First-principles data

We ran transition-state theory on HSE06-D3(BJ)//r²SCAN+rVV10 with a ωB97M-V cluster correction on the reaction CH3* + H* → CH4(g) (recombinative desorption) at two top atoms that surface each other across a trough (Si-CH3 and Si-H) on hydrogen-passivated silicon (110) surface outside the reaction site (1.25 nm² cell) (remark: r2SCAN+rVV10 missed its lab check on barriers) and found that its lg(k/s⁻¹), path start → TS, at 400 °C is -10.5, its lg(k/s⁻¹), path start → TS, at 600 °C is -5.1, its lg(k/s⁻¹), path start → TS, at 800 °C is -1.6 and its lg(k/s⁻¹), path start → TS, at 1000 °C is 0.7.